- cadmium mercury zinc selenide (CdHg3Zn2Se6) (#1): r2SCAN mean distance from Hg to its 4 nearest neighbours 2.670 Å
- CdHgZn4S4Se2 (#8): HSE06 mean distance from Hg to its 4 nearest neighbours 2.600 Å, mean distance from Cd to its 4 nearest neighbours 2.585 Å
- CdHg5S2Se4 (P1): r2SCAN mean distance from Hg to its 4 nearest neighbours 2.643 Å
- CdHg3Se3Te (#8): r2SCAN mean distance from Hg to its 4 nearest neighbours 2.717 Å
- Zn3HgSSeTe2 (#8): r2SCAN mean distance from Hg to its 4 nearest neighbours 2.724 Å, mean distance from Zn to its 4 nearest neighbours 2.532 Å
- ordered Zn0.25Hg0.75S (#38): r2SCAN mean distance from Hg to its 4 nearest neighbours 2.562 Å
- cadmium zinc mercury telluride (Cd2ZnHgTe4) (#6): HSE06 mean distance from Hg to its 4 nearest neighbours 2.824 Å, mean distance from Zn to its 4 nearest neighbours 2.698 Å
- magnesium mercury zinc oxide (MgHg2ZnO4) (#8): r2SCAN mean distance from Hg to its 4 nearest neighbours 2.270 Å
- lanthanum zinc mercury silicide (La2ZnHg5Si2) (#38): r2SCAN mean distance from Hg to its 4 nearest neighbours 2.765 Å
- ordered Hg0.75Zn0.25Te (#6): r2SCAN mean distance from Hg to its 4 nearest neighbours 2.838 Å
- Hg2Zn2Se3Te (#5): HSE06 mean distance from Hg to its 4 nearest neighbours 2.713 Å
- Hg3SSe2 (Cc): r2SCAN mean distance from Hg to its 4 nearest neighbours 2.641 Å
- beryllium cadmium mercury telluride (BeCd2Hg2Te5) (#1): r2SCAN mean distance from Hg to its 4 nearest neighbours 2.845 Å
- mercurous tungstate (Hg2WO4) (#15): r2SCAN mean distance from Hg to its 4 nearest neighbours 2.469 Å
- Zn3HgS2Se2 (#5): r2SCAN mean distance from Hg to its 4 nearest neighbours 2.602 Å, mean distance from Zn to its 4 nearest neighbours 2.401 Å
- cadmium mercury zinc selenide (Cd3HgZn2Se6) (#8): r2SCAN mean distance from Hg to its 4 nearest neighbours 2.648 Å, mean distance from Cd to its 4 nearest neighbours 2.632 Å
- ordered Cd0.75Hg0.25Te (#38): PBEsol mean distance from Hg to its 4 nearest neighbours 2.829 Å